Simulation summary

triclinic Pb2AgCu3Te6 (P1), +3% uniaxial strain along [001]; DFT (LDA); DOS within ~0.4 eV of EF 0.548 states/eV per atom
orthorhombic Zn4Sc3Si4 (Immm), -3.6% uniaxial strain along [010], other dimensions held; DFT-PBEsol; DOS within ~0.4 eV of EF 0.416 states/eV per atom; strain energy 12.75 meV/atom; applied uniaxial stress (σ > 0 for tension) -7.176 GPa
trigonal WHfSi2C4 (P3m1), P3m1 order with 10% unlike pairs; DFT-PBEsol; DOS within ~0.4 eV of EF 0.261 states/eV per atom; energy relative to the P3m1 ordering with 20% unlike pairs -16.38 meV/atom
tetragonal Ni9Rh2Cr (P4/mmm); DFT-PBEsol; DOS within ~0.4 eV of EF 1.705 states/eV per atom; degree of spin polarisation around EF 4.61 %; Hill-averaged shear modulus GH 106.5 GPa; E_Hill 277.9 GPa; stiffness matrix element C11 324.2 GPa; stiffness matrix element C12 197.1 GPa
cubic Ga12Hf (Fm-3m); DFT-r2SCAN; DOS within ~0.4 eV of EF 0.375 states/eV per atom
monoclinic Sn2Au5Cu5 (P2), at 10 GPa; HSEsol; DOS within ~0.4 eV of EF 0.218 states/eV per atom
WRu6Si5 (Cmmm); DFT-HSE06; DOS within ~0.4 eV of EF 0.453 states/eV per atom
monoclinic SnSi6C3Ge4 (Cm), -1.5% uniaxial strain along [100]; DFT-PBEsol; DOS within ~0.4 eV of EF 0.181 states/eV per atom
monoclinic HgSn3Pb2Te6 (C2/m), -0.8% uniaxial strain along [010]; DFT-r2SCAN; DOS within ~0.4 eV of EF 0.288 states/eV per atom; applied uniaxial stress (σ > 0 for tension) -0.397 GPa
monoclinic NiPt7Ge4 (C2/m); optPBE-vdW; DOS within ~0.4 eV of EF 0.381 states/eV per atom
orthorhombic NbW3Si8 (Cmmm); DFT-r2SCAN; DOS within ~0.4 eV of EF 0.199 states/eV per atom
trigonal ordered ZrPtSe3.5Te0.5 (P3m1), +3.6% shear strain between [1-100] and [11-20]; HSE06+D3(BJ); DOS within ~0.4 eV of EF 0.102 states/eV per atom
tetragonal Pt4Fe5 (I4/mmm), no spin; TM; DOS within ~0.4 eV of EF 1.556 states/eV per atom
LiO2 (Pa-3); DFT-PBEsol; DOS within ~0.4 eV of EF 1.200 states/eV per atom
trigonal Ni12Hf2Si7 (P-3); DFT-r2SCAN; DOS within ~0.4 eV of EF 0.472 states/eV per atom
orthorhombic Bi2In3AgAu3 (C2221); r2SCAN+SOC; DOS within ~0.4 eV of EF 0.341 states/eV per atom
cubic Cu3Mn4LuO12 (Im-3), on the lattice of LuV4Cu3O12; DFT-r2SCAN; DOS within ~0.4 eV of EF 0.190 states/eV per atom; degree of spin polarisation around EF 19.40 %; maximum local spin moment 2.985 μB
CoRu5Sn6 (C2/m), -1.2% biaxial strain in the (001) plane; DFT-HSE06; DOS within ~0.4 eV of EF 0.373 states/eV per atom; degree of spin polarisation around EF -32.81 %; maximum local spin moment 2.020 μB
orthorhombic Pt6MnLi5 (Immm), spins alternating (001) planes; DFT-PBEsol; DOS within ~0.4 eV of EF 0.514 states/eV per atom; maximum local spin moment 3.427 μB
trigonal PtTeSe (P-3m1); rev-vdW-DF2; DOS within ~0.4 eV of EF 0.374 states/eV per atom
TaMo3S8 (Imm2), on the lattice of TaMo3Se8; rev-vdW-DF2; DOS within ~0.4 eV of EF 0.278 states/eV per atom
LaPdZn (Pnma), -1% uniaxial strain along [001]; DFT-HSE06; DOS within ~0.4 eV of EF 0.526 states/eV per atom; strain energy 0.325 meV/atom; applied uniaxial stress (σ > 0 for tension) -0.394 GPa
orthorhombic VMo3Te8 (Imm2); MS0; DOS within ~0.4 eV of EF 0.357 states/eV per atom
tetragonal RuHf3Pb4O12 (P4/mmm); BEEF-vdW; DOS within ~0.4 eV of EF 0.233 states/eV per atom